| formula | symmetry | theory | volume [Å³ per atom] |
|---|---|---|---|
| TlGaNpBr₆ | P4₂nm, No. 102 | r2SCAN+U | 39.5 |